Calculated properties

Crystal & System & Method & Remark & Core-level Ta 4f7/2 binding energy (from the Fermi level, calibrated to one measured line) [eV] \\
\hline
NiSi(010) (clean surface, Pnma indexing, b = shortest axis) & Ta atom (in C8H24N4Ta; bonded to 4 N, and to 2 Ni of the surface) of reacted Ta(NMe2)5 (split into C8H24N4Ta (on Ni and Si) and C2H6N (on Ni and Si)), adsorbed at an areal density of 0.44/nm² & RPBE ΔSCF on r²SCAN+rVV10 geometries & its lab check passed, but had no case like this; the thin slab distorts; the surface is metastable, as it has a lower form; its calibration, in a metal, may not carry over; other products may be lower; less sure for a transition metal in a compound & 24.07 \\